Simulation summary

We ran PBEsol on antipolar orthorhombic Pbca ZrO2 (clamped to the polar phase's (011) plane at 0% biaxial strain, in its own lowest orientation) (remark: not checked against measurements) and found that its shortest edge of the pseudocubic cell is 5.023 Å, its middle edge of the pseudocubic cell is 5.074 Å and its longest edge of the pseudocubic cell is 5.257 Å.
We ran HSE06 on r2SCAN geometries on a Zn atom (bonded to 5 O; 2.45 Å from the defect) at interstitial H (charge +1; as a hydroxyl; nearest metals Zn at 2.5 Å, Zn at 2.6 Å, Zn at 2.6 Å, Zn at 2.7 Å and Zn at 2.9 Å) in a-In-Zn-O (cation ratio In:Zn = 1:2) (remark: such values missed their lab check; a learned potential made the glass) and found that its quadrupole coupling C_Q of ⁶⁷Zn is -23.8 MHz.
We ran r2SCAN on an O atom (bonded to 1 In, 1 Ga and 1 Zn; 2.78 Å from the defect) at an O vacancy holding one H (charge +1; as H on metal; the missing O was bonded to 1 In and 2 Ga; nearest metals Ga at 1.8 Å, In at 1.9 Å, Ga at 2.8 Å, Ga at 3.3 Å and Ga at 3.4 Å) in amorphous In-Ga-Zn oxide (In:Ga:Zn = 2:3:1) (remark: not checked against measurements; a learned potential made the glass; without the cell's charged background, about 0.2 eV higher per unit of positive charge; with the core hole its sign may differ) and found that its initial-state O 1s binding-energy shift (relative to its element's mean in the defect-free film) is -0.15 eV and its initial-state O 1s binding-energy shift (relative to the same atom without the defect) is 0.03 eV.
When an O atom (bonded to 2 Ga and 1 Zn at 1.80 to 1.95 Å) in amorphous Ga-Zn oxide (Ga:Zn = 1:1) (defect-free, quenched sample 4) is calculated with LAK on r2SCAN geometries (remark: such values missed their lab check; a learned potential made the glass; the sign means little, as η is near 1), the quadrupole coupling C_Q of ¹⁷O is 4.41 MHz.
We ran PBE0-D3(BJ)//ωB97X-D3(BJ) on an intermediate of the gas-phase silylation Rh(MeCp)(chd) + SiH4 → Rh(SiH3)(chd) + MeCpH (singlet, whose only reacting bonds are the old Rh-C and the new Rh-Si, off the path; MeCpH: 1-methylcyclopentadiene, chd: 1,3-cyclohexadiene) (remark: not checked against measurements) and found that its enthalpy at 298 K relative to the separated reactants is -21.0 kJ/mol.
We ran r2SCAN+rVV10 on a supported Sb_5 cluster on Ru(0001) with a quarter-monolayer (2×2) adlayer of hcp-site O (lowest heaped or upright form) (remark: the slab's magnetism may be an artefact) and found that its shortest Sb-Sb distance within the cluster is 2.72 Å, its shortest distance to a surface Ru atom is 2.61 Å, its net Bader charge on the cluster is 0.89 e, its net Hirshfeld spin moment on the cluster is 0.0 μB and its adhesion energy against the free cluster frozen in this shape (positive if bound) is 11.06 eV.
When gaseous WF3(OH) (name: trifluoro(hydroxo)tungsten) is calculated with binary-encounter-Bethe (BEB) theory on G0W0 levels//ωB97X-D3(BJ) (remark: not checked against measurements), the total electron-impact ionization cross section at 10 eV is 0.188 Å², the total electron-impact ionization cross section at 12 eV is 0.503 Å², the total electron-impact ionization cross section at 15 eV is 0.976 Å², the total electron-impact ionization cross section at 20 eV is 2.68 Å², the total electron-impact ionization cross section at 30 eV is 5.70 Å² and the total electron-impact ionization cross section at 50 eV is 8.65 Å².
We ran DD-RSH-CAM on a Fe interstitial (Fe_i) in dysprosium oxide (Ia-3) (remark: a lower state may be missing; less sure for a partly filled d or f shell; the host's gap may be too wide; this method missed its lab check) and found that its transition level above valence band (0/-1) is 6.53 eV and its transition level below conduction band (0/-1) is 0.20 eV.
When the O atom (of those within 4 Å) whose 1s level changes most at an O vacancy holding one H (charge +1) in amorphous In-Ga oxide (In:Ga = 1:2) is calculated with HSE06 ΔSCF on r2SCAN geometries (remark: not checked against measurements; a learned potential made the glass; without the cell's charged background, about 0.2 eV higher per unit of positive charge; some sites aren't minima in HSE06; some sites include a lasting rearrangement of the glass), the core-level O 1s binding-energy shift (relative to its element's mean in the defect-free film, mean over the 11 sites where it's bonded to 1 In and 2 Ga) is 0.23 eV.
We ran PBEsol ΔSCF on r2SCAN geometries on Mg on In's site next to N on P's site in zinc-blende InP (F-43m) (charge -1, atom: N with 1 Mg at 2.10 Å and 3 In at 2.23 Å, part of the defect) (remark: such values missed their lab check; one k-point can split like atoms by about 0.3 eV) and found that its core-level N 1s binding-energy shift (relative to N on P's site at charge 0) is -0.54 eV.
We ran B3LYP-D4/C-PCM on the second transition state in the aqueous cleavage of the Si-N bond of Si(CH2SiH3)(OH)2-NHSiH3 (a cluster model of SiCN) by F⁻ with NH4⁺ (3 further explicit waters, etchant at 1 mol/L, its parts already together, associative path; at this point: H transfer) and found that its Si-N distance (bond to the leaving group) is 1.898 Å and its magnitude of the imaginary frequency is 1122 cm-1.
We ran r2SCAN on Ru at the Σ9 (221)[1-10] symmetric tilt boundary in face-centred cubic Rh (substituting for Rh, 1.15 solute atoms per nm²) and found that its shortest Ru-Rh distance is 2.66 Å, its Bader charge of the Ru solute is 0.27 e and its expansion normal to the boundary, relative to the clean one is 0.00 Å.
When a Zn atom (bonded to 4 O; 3.93 Å from the defect) at an O vacancy (charge 0; the missing O was bonded to 2 In and 2 Ga; nearest metals In at 1.9 Å, Ga at 2.1 Å, Ga at 2.2 Å, In at 2.4 Å and Zn at 2.9 Å) in amorphous multicomponent oxide with In, Ga and Zn cations in a mole ratio of 2:1:2 is calculated with r2SCAN (remark: not checked against measurements; a learned potential made the glass; it may ionize in a larger cell; with the core hole its sign may differ), the initial-state Zn 1s binding-energy shift (relative to its element's mean in the defect-free film) is 0.40 eV and the initial-state Zn 1s binding-energy shift (relative to the same atom without the defect) is 0.07 eV.
When a Zn atom (bonded to 3 O and 1 H; to 4 O without the defect; 1.69 Å from the defect) at interstitial H (charge -1; as H on metal; nearest metals Zn at 1.7 Å, Zn at 1.7 Å, Ga at 2.6 Å, Ga at 3.1 Å and In at 3.3 Å) in amorphous In-Ga-Zn oxide (In:Ga:Zn = 1:4:1) is calculated with r2SCAN (remark: not checked against measurements; a learned potential made the glass; usually not the lowest form at this charge; without the cell's charged background, about 0.2 eV higher per unit of positive charge; with the core hole its sign may differ), the initial-state Zn 1s binding-energy shift (relative to its element's mean in the defect-free film) is 0.16 eV and the initial-state Zn 1s binding-energy shift (relative to the same atom without the defect) is -0.17 eV.
We ran RPBE on r2SCAN geometries on the recoil ejection of Cu from the surface of H-modified Cu(111) (18.2 H nm⁻² added to the bare surface) (kick along the outward normal to the Cu atom, which has 9 Cu-Cu and 3 Cu-H bonds to the surface and lies 0.85 Å below the highest atom, 0.66 nm² cell at 0 K) (remark: the same calculation in r2SCAN missed its lab check on differences between elements' cohesive energies) and found that its frozen-atom removal energy (to take neutral Cu far away with every atom frozen) is 4.03 eV.
We ran r2SCAN-D4//ωB97X-D3(BJ) on the gas-phase dissociative electron attachment e⁻ + Pt(OH)(dmap) → Pt(OH)⁻ + dmap (dmap: 1-dimethylamino-2-propoxo) (remark: not checked against measurements) and found that its thermochemical threshold energy at 0 K is 2.21 eV.
We ran binary-encounter-Bethe (BEB) theory on Hartree-Fock orbitals with an ωB97M-V threshold on gaseous GaH2(hmds) (name: (bis(trimethylsilyl)amido)dihydridogallium) (remark: not checked against measurements) and found that its total electron-impact ionization cross section at 10 eV is 0.192 Å², its total electron-impact ionization cross section at 12 eV is 0.757 Å², its total electron-impact ionization cross section at 15 eV is 3.11 Å², its total electron-impact ionization cross section at 20 eV is 9.95 Å², its total electron-impact ionization cross section at 30 eV is 19.5 Å² and its total electron-impact ionization cross section at 50 eV is 27.2 Å².
We ran rev-vdW-DF2 on the reaction SiN(CH3)2* + H* → HN(CH3)2* + Si* on Ni/Si-terminated NiSi(010) (axes b < a < c) (remark: this method missed its lab check; the saddle is only one stage's, and another may be higher; DFT didn't follow the whole path) and found that its activation barrier from the separately adsorbed reactants is 1.65 eV.
When a surface Ti atom (bonded to 6 O; 1.5 Å below the adsorbate-free surface's top heavy atom; one of 2 alike) beside intact adsorbed HfBr4 on anatase TiO2(001) hydroxylated to 4.7 terminal OH groups/nm² (coverage 0.78 per nm²) is calculated with HSE06 ΔSCF on r2SCAN+rVV10 geometries (remark: its lab check passed, but had no case like this; the real surface's full reconstruction is left out; less sure, as electrons probably drifted into a level that the hole pulls down; less sure for a transition metal in a compound), the core-level Ti 2p3/2 binding-energy shift (relative to the substrate's own line) is -0.40 eV.
When one Ar atom on free-standing monolayer h-BN with a 13-atom hole (the three rings about one B) whose 9 rim atoms each carry one H (in its physisorption well) is calculated with r2SCAN+rVV10, the distance from the sheet's mid-plane is 0.75 Å, the lateral distance from the defect's centre is 0.10 Å, the Bader charge of Ar is 0.00 e, the shortest distance from the guest Ar to the sheet's H is 3.00 Å, the largest displacement of an atom of the sheet is 0.07 Å and the net spin moment is 0.00 μB.
When a gain peak (mostly the rock of CH3 bonded to N) in the infrared difference spectrum (after less before, reacting groups only, field normal to the surface, 20 cm-1 line width) of the step Si-H* + Hf(NEtMe)4 → Si-Hf(NEtMe)3* + HNEtMe on Si0.5Ge0.5(100)-(2×1) at 1 ML H coverage (one H on each dimer atom) (1.2 nm² cell) is calculated with r2SCAN+rVV10 (remark: not checked against measurements; one random arrangement of the alloy; the product may have lower forms), the infrared intensity gained (per cell, as that of one line of the same height) is 9.8 km/mol.
We ran HSE06 (partly with r2SCAN force constants) + T-matrix on a substitutional P impurity at the Ga site (PGa) in gallium arsenide (neutral) (remark: not checked against measurements; from a small supercell, whose images affect the defect strongly; the force constants are rough) and found that its lowest resonant phonon-scattering frequency (sharp or broad, from the scattering phase shifts) is 1.4 THz.
We ran binary-encounter-Bethe (BEB) theory on G0W0 levels//ωB97X-D3(BJ) on gaseous SnH2I (name: dihydridoiodotin) (remark: not checked against measurements) and found that its total electron-impact ionization cross section at 70 eV is 10.8 Å², its total electron-impact ionization cross section at 100 eV is 9.69 Å², its total electron-impact ionization cross section at 200 eV is 6.87 Å², its total electron-impact ionization cross section at 500 eV is 3.69 Å² and its total electron-impact ionization cross section at 1000 eV is 2.16 Å².
We ran PBEsol ΔSCF on HSE06 geometries on an O atom (bonded to 2 Si at 1.65 to 1.67 Å with an angle of 138°; 2.4 Å from the defect's centre; 0.1 Å into the Si0.75Ge0.25 from the Si0.75Ge0.25/SiO2 interface at the channel's upper face) at a Si dangling bond (backed by one Ge, one O and one Si) with added Br (charge 0; 0.2 Å into the Si0.75Ge0.25 from the Si0.75Ge0.25/SiO2 interface at the channel's upper face) in a stack of HfO2/SiO2 on Si0.75Ge0.25(001) strained to Si (remark: atoms' shifts narrowly missed their lab check; one small model of the interface; the alloy is an ordered stand-in; includes this model's interface dipole) and found that its core-level O 1s binding-energy shift (relative to the mean line inside the amorphous SiO2 on the channel's upper face without the defect) is -0.85 eV, its initial-state part of the O 1s shift (relative to the mean line inside the amorphous SiO2 on the channel's upper face without the defect) is 0.28 eV and its final-state (screening) part of the O 1s shift (relative to the mean line inside the amorphous SiO2 on the channel's upper face without the defect) is -1.13 eV.
We ran r2SCAN+rVV10 on perovskite-structured KNbO3 ((110) film at +2% biaxial strain, space group Cm, pseudocubic axes a ≤ b) (remark: not checked against measurements; functionals give different space groups; one mode may be slightly unstable) and found that its mean polar displacement of Nb along a is 0.109 Å, its mean polar displacement of Nb along b is 0.111 Å and its mean polar displacement of Nb along c is 0.159 Å.
We ran B2GP-PLYP-D3(BJ)//ωB97X-D3(BJ) on the gas-phase ion-pair formation e⁻ + BPhCl2 → BCl2⁺ + Ph⁻ + e⁻ (remark: not checked against measurements) and found that its thermochemical threshold energy at 0 K is 11.37 eV.
We ran PBEsol on HSE06 geometries on the vacancy–Al complex (VN–AlB) in hexagonal boron nitride (at the measured lattice, charge 0, spin 1/2, about C2 symmetry) and found that its net spin on all the Al atoms is 0.14 electrons, its net spin on all the B atoms is 0.72 electrons and its net spin on all the N atoms is 0.15 electrons.
When a vacancy on O's site in corundum (alumina) (neutral) is calculated with r2SCAN + T-matrix (remark: not checked against measurements; a lower structure may have been missed; this charge state may not be the stable one), the lowest resonant phonon-scattering frequency (sharp or broad, from the scattering phase shifts) is 5.8 THz.
When the reaction Co(acac)3* → Co(CH3C(O)CHC(CH2)O)(acac)2* + H* on Co/Si-terminated CoSi(100) precovered with 1.3 acac per nm² (1.56 nm² cell, acac: acetylacetonate) is calculated with rev-vdW-DF2 (remark: this method missed its lab check on clean surfaces' barriers), the activation barrier from the adsorbed reactant is 0.82 eV.
When Zr migration by the vacancy mechanism in NbN (P-6m2) (on Nb's site, paired with a vacancy of Nb) is calculated with RPBE on r2SCAN geometries (remark: not checked against measurements; activation energies built on it missed their lab check), the migration barrier (within the (001) plane) is 2.96 eV, the upper bound on the migration barrier (in all three dimensions) is 3.10 eV and the top of the highest hop in which the guest moves (above the lowest guest-vacancy pair) is 2.33 eV.
We ran LAK on r2SCAN geometries on GaP (F-43m) with Se on 3.12% of the P sites (7.7×10²⁰ cm⁻³) (periodic array of neutral dopants, at the undoped r2SCAN lattice, no spin-orbit coupling) (remark: the same calculation in HSE06 missed its lab check; the sampled k-points may miss some valleys) and found that its optical effective mass (undoped host with as many electrons in jellium) is 0.443 m_e and its unscreened plasma energy (undoped host with as many electrons in jellium) is 1.55 eV.
We ran RPBE on rescaled r2SCAN geometries on interstitial P in Al (Fm-3m) (most stable site, P next to 6 Al, host Al displaced off the lattice sites, P taken from PH3 with release of H2) (remark: not checked against measurements) and found that its solution energy (without zero-point energy) is 2.40 eV and its solution energy (with zero-point energy from r2SCAN) is 2.22 eV.